| crystal | space group | system | functional | first 4f-to-5d absorption energy E_abs of Ce(III) [eV] | photon energy of Ce(III) 5d-4f luminescence [eV] |
|---|---|---|---|---|---|
| strontium oxyorthosilicate | #130 | - | r2SCAN+U ΔSCF, scaled to measurement | 3.04 | 2.60 |
| Gd2 Lu1 O10 Si2 Y1 | #2 | site: Gd1 | r2SCAN+U ΔSCF, scaled to measurement | 3.46 | 2.77 |